Calculated properties

LaHf3As4 (P63/mmc) | r2SCAN+rVV10 | density 9.31 g/cm³ | energy above competing phases 113 meV/atom | cohesive energy 5.79 eV/atom | states at Fermi level 0.37 per eV per atom
IrMnLa2N4 (Cmmm, orthorhombic) | r²SCAN | density 8.73 g/cm³ | energy above competing phases 55 meV/atom | cohesive energy 5.63 eV/atom | states at Fermi level 0.35 per eV per atom
TiY2BaO6 (P2_1, monoclinic) | r²SCAN | density 5.65 g/cm³ | energy above competing phases 87 meV/atom | cohesive energy 6.75 eV/atom
SrBa2Ge2 (C2/c, monoclinic) | r²SCAN | density 4.53 g/cm³ | energy above competing phases 65 meV/atom | cohesive energy 3.35 eV/atom | states at Fermi level 0.07 per eV per atom
InRhRuSb4 (P2_1/c, monoclinic) | r2SCAN+rVV10 | density 8.54 g/cm³ | energy above competing phases 89 meV/atom | cohesive energy 4.04 eV/atom | states at Fermi level 0.32 per eV per atom
AlCo4Fe3 (P4/mmm, tetragonal) | r²SCAN | density 7.81 g/cm³ | energy above competing phases -2 meV/atom | cohesive energy 4.87 eV/atom | states at Fermi level 0.18 per eV per atom
Nb2HfO7 (C2/c, monoclinic) | r²SCAN | density 6.44 g/cm³ | energy above competing phases 11 meV/atom | cohesive energy 7.06 eV/atom
Sn2AuSiAs3 (P-1, triclinic) | r2SCAN+rVV10 | density 6.71 g/cm³ | energy above competing phases 140 meV/atom | cohesive energy 3.52 eV/atom | states at Fermi level 0.18 per eV per atom
rhombohedral Sb2Se3 (R-3m, rhombohedral) | r2SCAN+rVV10 | density 5.87 g/cm³ | energy above competing phases 17 meV/atom | cohesive energy 3.01 eV/atom; vs experimental value: Sb2Se3 (Pnma): cohesive energy 2.82 eV per atom (heats of formation); Sb2Se3 (orthorhombic, Pnma): density 5.8 g/cm³
AgMoPO4F2 (P2_12_12_1, orthorhombic) | r2SCAN+U | density 4.63 g/cm³ | energy above competing phases 8 meV/atom
K8MnGa7O20H4 (P1, triclinic) | r²SCAN | density 3.41 g/cm³ | energy above competing phases 31 meV/atom | cohesive energy 4.19 eV/atom
HfScY2La3BaO12 (P1, triclinic) | r²SCAN | density 6.51 g/cm³ | energy above competing phases 31 meV/atom | cohesive energy 7.06 eV/atom
MnF3 (I4_1/a, tetragonal) | r2SCAN+U | density 2.65 g/cm³ | energy above competing phases 20 meV/atom; vs experimental value: MnF3 (triclinic, distorted rhombohedral, P-1): density 3.66 g/cm³ (powder, X-ray diffraction)
Ba2AsO4F (P2_1/c, monoclinic) | r2SCAN+rVV10 | density 5.04 g/cm³ | energy above competing phases 44 meV/atom | cohesive energy 5.33 eV/atom
MoZrAlS5 (Cm, monoclinic) | r2SCAN+rVV10 | density 3.90 g/cm³ | energy above competing phases 42 meV/atom | cohesive energy 5.21 eV/atom
Zn3Fe3As4 (Pmc2_1, orthorhombic) | r2SCAN+rVV10 | density 6.57 g/cm³ | energy above competing phases 110 meV/atom | cohesive energy 3.25 eV/atom | states at Fermi level 0.18 per eV per atom